DFT results

With DFT-r2SCAN, we obtain for a neutral germanium antisite on the silicon site (site 1 of 4) in Ge2Si (space group #8) (supercell of 72 atoms) an average outward displacement of the defect's nearest neighbors of 0.040 Å and a largest host-atom relaxation distance of 0.042 Å.
Calculations on a neutral P vacancy (next to 1 Al, 2 Ga and 1 In) in In2GaAlP4 (space group Pc) (32-atom cell) with DFT-r2SCAN yield an average outward displacement of the defect's nearest neighbors of -0.050 Å and a largest host-atom relaxation distance of 0.864 Å.
Calculations on a neutral sulfur vacancy (site 6 of 7) in indium tin sulfide In2Sn3S7 (space group #11) (supercell of 48 atoms) with DFT-r2SCAN yield an average outward displacement of the defect's nearest neighbors of 0.243 Å and a largest host-atom relaxation distance of 0.612 Å.
With DFT-r2SCAN, we obtain for a neutral oxygen vacancy (site 1 of 2) in zirconium oxide Zr2O (space group #162) (supercell of 27 atoms) an average outward displacement of the defect's nearest neighbors of 0.036 Å and a largest host-atom relaxation distance of 0.050 Å.
Calculations on a neutral cobalt antisite on the aluminum site in intermetallic FeCoNiAl (space group #216) (supercell of 32 atoms) with DFT-r2SCAN yield an average outward displacement of the defect's nearest neighbors of 0.022 Å and a largest host-atom relaxation distance of 0.068 Å.
With DFT-r2SCAN, we obtain for a neutral nickel antisite on the aluminum site (next to 6 Ni) in intermetallic Hf2PdNi3Al2 (space group #156) (supercell of 32 atoms) an average outward displacement of the defect's nearest neighbors of -0.001 Å and a largest host-atom relaxation distance of 0.100 Å.
With DFT-HSE06, we obtain for a neutral yttrium vacancy in sodium yttrium thallium chloride NaYTl2Cl6 (space group #148) (supercell of 40 atoms) an average outward displacement of the defect's nearest neighbors of 0.181 Å and a largest host-atom relaxation distance of 1.525 Å.
Calculations on a neutral Sr vacancy (site 1 of 2) in Sr4MoVO8 (space group Cmmm) (28-atom cell) with DFT-r2SCAN yield an average outward displacement of the defect's nearest neighbors of 0.105 Å and a largest host-atom relaxation distance of 0.280 Å.